Calculated properties

Q: What does HISS give for N on C's site with added H near the interface of nitrided SiO2 on the polar faces of 4H-SiC (d = 6.4 Å into 4H-SiC, interface 1, 4H-SiC (0001) (Si face)/nitrided SiO2) (remark: one site in one model; the passivant doesn't stay bonded at the defect; not checked against measurements)?
A: The binding energy (positive if bound) relative to a free H atom (charge +1 before and after) is -0.81 eV.